First-principles data

HSE06 gives the CaCu2Al (11-20) surface (space group R-3m, No. 166) (12.6 Å thin film) a density of states within about 0.2 eV of the Fermi energy of 0.467 states/eV per atom.

r²SCAN predicts that the (10-11) surface of ScCr6Ge6 (space group P6/mmm) (3.8 Å film) (remark: doubtful: the cells may be in different spin or electronic states, so their differences needn't come from the stated change) has a density of states within about 0.2 eV of the Fermi energy of 0.476 states/eV per atom.

r²SCAN gives the Sc3Rh2Al (110) surface (space group P4/mmm, No. 123) (4.6 Å thin film) (remark: doubtful) a density of states within about 0.2 eV of the Fermi energy of 0.667 states/eV per atom.

PBEsol predicts that the Ti4Al3 (0001) surface (space group P63/m, No. 176) (9.0 Å thin film) has a density of states within about 0.2 eV of the Fermi energy of 1.128 states/eV per atom.